{"formula": "Fr6Ga8Sn intermetallic", "sg": "Cm", "case": "middle pair", "xc": "hybrid DFT (HSE06)", "calculated gap between filled and empty levels [eV]": 0.000}
{"formula": "beta′-MoO3", "sg": "P21/c", "case": "Lu_Mo center (site 1 of 2), 1 in 8", "xc": "hybrid DFT (HSE06)", "calculated gap between filled and empty levels [eV]": 1.925, "net spin moment of the cell [μB]": 3, "largest spin moment on one atom [μB]": 0.907}